Calculated properties

| Crystal | Space group | Case | Method | Result |
|---|---|---|---|---|
| AlGaCo2 | No. 225 | (100) surface plane, 2 Co termination above GaAl | r²SCAN | E_vac − EF 4.21 eV |
| trigonal tellurium | No. 152 | (10-10) surface plane, Te termination above Te and Te | r2SCAN+rVV10 | outward relaxation of surface Te atoms relative to the slab center -0.03 Å |